First-principles data

[HISS] zinc-blende SiGe (F-43m), interstitial manganese (Mnᵢ), ordered alloy, total magnetic moment 5 μB for q = +2 and 4 μB for q = +1 (remark: the carrier changes its orbital on the way; from an extrapolated curve; such barriers missed their lab check, and real ones can be far lower): classical activation energy for electron capture at charge +2, from the CC diagram = 0.99 eV